Calculated properties

Within HSE06, Al3PAs2 (P63mc) (-3% uniaxial strain along [1-100], other dimensions held) is found to have a calculated lowest direct band-gap energy E_dir of 2.750 eV.